Calculated properties

Task: estimate the PBEsol result for WPd4 (I4/m).
Answer: electronic density of states near the Fermi level (within about 0.2 eV) 0.744 states/eV per atom, Hill shear modulus 96.31 GPa, aggregate Young's modulus Y (VRH) 255.5 GPa, elastic stiffness coefficient c11 347.2 GPa, elastic stiffness coefficient c12 174.8 GPa and elastic stiffness coefficient c13 207.9 GPa

Q: What does r2SCAN+SOC give for Ti₂CAs(112̄0) surface (#166) (7.9 Å thick)?
A: The electronic density of states near the Fermi level (within about 0.2 eV) is 0.361 states/eV per atom.

Q: What does r2SCAN give for LaAuAs (#194)?
A: The electronic density of states near the Fermi level (within about 0.2 eV) is 0.776 states/eV per atom.

Task: estimate the HSE06 result for Sr₂Au (#58).
Answer: electronic density of states near the Fermi level (within about 0.2 eV) 0.507 states/eV per atom

Task: estimate the LDA+SOC result for InSn₂(0 0 1) surface (#139) (22.1 Å thick).
Answer: electronic density of states near the Fermi level (within about 0.2 eV) 0.533 states/eV per atom

Q: What does r2SCAN+SOC give for BaMg₂Ga₆(1 0 0) surface (#71) (6.5 Å thick)?
A: The electronic density of states near the Fermi level (within about 0.2 eV) is 0.491 states/eV per atom.

Task: estimate the LDA result for an isolated sheet of CaGe₂P₂ (#166) (2L).
Answer: electronic density of states near the Fermi level (within about 0.2 eV) 0.100 states/eV per atom

Task: estimate the HSE06 result for ScZrNi₂(1 1 0) surface (#225) (8.9 Å thick).
Answer: electronic density of states near the Fermi level (within about 0.2 eV) 0.549 states/eV per atom